Calculated properties

WMo3Se8 [P-6m2], +1.5% uniaxial strain along [11-20], other dimensions held
functional: rVV10
calculated smallest direct gap: 1.131 eV

TlInCl3 [R3, no. 146]
functional: DD-r²SCANH
calculated smallest direct gap: 3.981 eV

LaCuSe2 [Pmma, no. 51]
functional: PBEsol
remark: without LO-TO splitting
maximum zone-center phonon frequency (no LO-TO splitting): 305 1/cm

Y2Fe4SiGe3 [Amm2, no. 38]
functional: r2SCAN
remark: doubtful: it relaxed to a cell whose proportions differ from the given one's by over 8%
volume per atom: 16.4 A^3/atom

Ge3SnO6 [R-3]
functional: r2SCAN
remark: doubtful; without LO-TO splitting
maximum zone-center phonon frequency (no LO-TO splitting): 805 1/cm

CaScCu2Pb2 [P-3m1, no. 164], +0.5% biaxial strain in the (0001) plane
functional: HSE06
min. optical phonon freq. at Γ (imag. as negative): 54.31 1/cm

ordered Ge0.5Si0.5O2 [I41md, no. 109], -2% uniaxial strain along [110]
functional: evGW@r²SCAN
calculated E_gap: 6.82 eV

La3In2Ga [P-3m1]
functional: HSE06
volume per atom: 29.6 A^3/atom

Y2ZnIn [Fm-3m, no. 225], +0.5% biaxial strain in the (110) plane
functional: CHGNet 0.3.0 (machine-learned potential)
strain energy per atom: 0.158 meV per atom
mean in-plane normal stress in the tension-positive convention: 0.193 GPa

IrRhPt4Al4 [C2/m, no. 12]
functional: r²SCAN+rVV10
remark: doubtful: it includes the strain energy of another functional's geometry
ΔHf: -0.89 eV atom⁻¹

CsCaP [P4/nmm], +0.5% biaxial strain in the (001) plane
functional: r2SCAN
remark: without LO-TO splitting
maximum zone-center phonon frequency (no LO-TO splitting): 241 1/cm

r-BN [R3m, no. 160], +1% biaxial strain in the (0001) plane
functional: LDA
min. optical phonon freq. at Γ (imag. as negative): 730.0 1/cm

ScPtCuZn [F-43m]
functional: r2SCAN
min. optical phonon freq. at Γ (imag. as negative): 94.98 1/cm

Ta2NbB6 [P6/mmm, no. 191]
functional: HSE06
remark: doubtful: it includes the strain energy of another functional's geometry
ΔHf: -0.76 eV atom⁻¹

BaAg2Ge2 [I4/mmm, no. 139]
functional: BEEF-vdW
calculated E_gap: 0.00 eV

BaO4IBr [Aea2, no. 41]
functional: AM05
one-third of the trace of the high-frequency dielectric tensor: 3.741
zero-frequency electronic refractive index (directional average): 1.934

TiNbVW [F-43m], +1.5% biaxial strain in the (001) plane, other dimensions held
functional: PBEsol
DOS near EF (about ±0.2 eV): 1.692 states/eV per atom
mean magnitude of the group velocity on the Fermi surface: 3.772 10⁵ m/s
strain energy per atom: 9.098 meV per atom
mean in-plane normal stress in the tension-positive convention: 6.001 GPa

RaP2O6 [P-31m, no. 162]
functional: r2SCAN
static k value: 10.0

Ag2MnInO4 [C2/m]
functional: HSE06
ΔHf: -1.12 eV atom⁻¹

WPt2S6 [C2/m, no. 12]
functional: PBEsol
remark: doubtful: it includes the strain energy of another functional's geometry
ΔHf: -0.40 eV atom⁻¹

Ni6AgSb [P-6m2, no. 187]
functional: r2SCAN
ΔHf: 0.07 eV atom⁻¹

ordered In0.4Ga0.6As [I-4m2, no. 119]
functional: PBEsol
volume per atom: 24.8 A^3/atom

NbPSe [Immm, no. 71]
functional: SevenNet-0 (machine-learned potential)
ΔHf: -0.77 eV atom⁻¹

W2TaMo3 [P4mm]
functional: r2SCAN
basal-plane ρe-ph at 300 K: 5.075 μΩ·cm
c-axis ρe-ph at 300 K: 5.649 μΩ·cm
electron-phonon coupling strength λ: 0.250
mean free path of electrons at 300 K: 18.77 nm